* Cd2MnTe3 (P3m1): HSE06 theoretical band gap 2.01 eV
* KTb2CuS4 (Cmcm): HSE06 (remark: 4f levels left out) theoretical band gap 1.90 eV